Calculated properties

PBEsol on HSE06 geometries predicts that Ta on Hf's site next to Y on Hf's site in HfZrO4 (Pc) (polar orthorhombic phase, Hf and Zr in alternate (001) planes, charge +1, spin 1/2, about C1 symmetry, nucleus: Zr with 7 O at 2.04 to 2.26 Å, 3.13 Å from the atom with the most spin) (remark: a lower, rearranged state exists; the isotropic part lacks core polarization) has a b(⁹¹Zr) (axial hf coupling, A∥ = a + 2b) of -0.34 MHz.
r2SCAN on HSE06 geometries gives the F(O)–Mg(Zr) complex in monoclinic ZrO2 (P21/c, No. 14) (charge 0, spin 1/2, on the O site with 3 Zr at a mean 2.09 Å, about C1 symmetry, nucleus: Zr with 7 O at 2.05 to 2.25 Å, 2.25 Å from the atom with the most spin) (remark: this charge is never the stable one; the isotropic part lacks core polarization; in a test radical the isotropic part was over 25% off the all-electron value) a b(⁹¹Zr) (axial hf coupling, A∥ = a + 2b) of 0.36 MHz.
DFT-HSE06 predicts that Zr on Si's site next to interstitial K in alpha-quartz SiO2 (P3221) (charge 0, spin 1/2, about C1 symmetry, nucleus: Zr with 4 O at 1.98 to 2.03 Å, part of the defect and with the most spin) (remark: hardly checked against measurements for such a metal; this charge is never the stable one; the orbital term is left out, and may be large; the isotropic part lacks core polarization) has a b(⁹¹Zr) (axial hf coupling, A∥ = a + 2b) of -6.70 MHz.
DD-PBE0 on HSE06 geometries gives a V(Zr) center in zircon (ZrSiO4) (charge -1, spin 1/2, about C1 symmetry, nucleus: Zr with 8 O at 1.98 to 2.38 Å, 2.38 Å from the atom with the most spin) (remark: this charge is never the stable one; the state is in doubt; the isotropic part lacks core polarization) a b(⁹¹Zr) (axial hf coupling, A∥ = a + 2b) of 0.32 MHz.